Simulation summary

When cubic Ir1 O6 Sr2 Ta1 (#225) is calculated with r2SCAN, the r2SCAN gap without the coupling is 2.14 eV. When orthorhombic La1 Ni1 Si2 (#63) is calculated with r2SCAN, the electrons per atom (filled shells, La 5d) is 2.4, the band centre from the Fermi level (filled shells, La 5d) is -2.79 eV, the electrons per atom (filled shells, La 4f) is 0.2, the band centre from the Fermi level (filled shells, La 4f) is -1.92 eV, the electrons per atom (filled shells, Ni 3d) is 8.8 and the band centre from the Fermi level (filled shells, Ni 3d) is -2.33 eV. When cubic Cu1 Pt1 Sc1 Zr1 (#216) is calculated with r2SCAN, the mean Bader charge (Sc) is 1.62 e, the mean Bader charge (Zr) is 1.58 e, the mean Bader charge (Pt) is -2.29 e and the mean Bader charge (Cu) is -0.91 e. When monoclinic As1 La3 N1 S1 (#11) is calculated with r2SCAN+rVV10, the interband ε2 (0.5 eV) is 6.5, the interband ε2 (0.75 eV) is 9.8, the interband ε2 (1 eV) is 5.1, the interband ε2 (1.25 eV) is 3.6, the interband ε2 (1.5 eV) is 3.6 and the interband ε2 (2 eV) is 3.8.